Computed values

r²SCAN run on trigonal ordered Sr0.5Ca0.5Cu2S2 in P-3m1 finished: volume = 17.8 Å³ per atom
r2SCAN+U run on triclinic Lu2Cr3O12 in P1 finished: ρ = 3.93 g/cm^3, energy relative to competing phases = 11 meV/atom
r²SCAN run on GdWB3 in P21/m finished: ρ = 10.70 g/cm^3, E_coh per atom = 6.67 eV atom⁻¹, electronic density of states at the Fermi level N(E_F) = 0.22 per eV per atom
r²SCAN run on tetragonal LuScRuCu in P4/nmm finished: formation energy from the elements = -0.44 eV atom⁻¹
r2SCAN+rVV10 run on trigonal LaAcCl6 in P-3 finished: volume = 27.4 Å³ per atom
r²SCAN run on rhombohedral K7CuF9 in R3m finished: largest local moment = 0.72 μ_B, μ_0M = 0.00 T, FM stabilisation energy against the most favourable competing order = -6 meV per magnetic atom
r2SCAN+U run on CrRuO4 in Cmmm finished: ρ = 5.93 g/cm^3, electronic density of states at the Fermi level N(E_F) = 0.34 per eV per atom
rev-vdW-DF2 run on triclinic C4H2S4 in P1 finished: ρ = 1.92 g/cm^3, energy relative to competing phases = 260 meV/atom
r²SCAN run on hexagonal Ba3ZrSb2As3 in P6_3/mcm finished: volume = 32.4 Å³ per atom
r2SCAN+U run on tetragonal LiTiO2 in I4_1/a finished: computed smallest direct band-gap energy E_g,dir = 1.05 eV
HSE run on CsPbSb in P63mc finished: computed bandgap energy = 0.60 eV
GGA-PBE run on TlI-type AgCl in Cmcm finished: net magnetic moment μ = 0.00 μ_B/atom